First-principles data

* ThPdSn (space group F-43m): DFT (r2SCAN) average electron effective mass 0.27 m_0